Calculations on a neutral I-on-Br antisite in Cs2IBr (I4/mmm) (under -0.8% of biaxial strain in the (001) plane, 32-atom cell) with GGA-PBEsol yield a mean outward relaxation of the nearest neighbours around the defect of 0.055 Å and a displacement d_max of the most displaced host atom of 0.055 Å. Calculations on the neutral Ni_i defect in NiMoP2 (nickel molybdenum phosphide) (P6_3/mmc) (32-atom cell, μ_i = μ_i(pure element)) with GGA-PBEsol yield an E_form of 0.95 eV. With PBE+D3, we obtain for beta-GaTe (remark: doubtful: it includes the strain energy of another functional's geometry) a formation enthalpy of -0.36 eV atom⁻¹. When GaTe (C2/m) is measured, the formation enthalpy is -78 kJ/mol (298 K, calorimetry). Calculations on the (110) surface of gamma-TiAl (P4/mmm) (10.0 Å film) with LDA (VWN) (remark: doubtful: it includes the strain energy of another functional's geometry) yield a surface energy σ of 1.90 J/m2.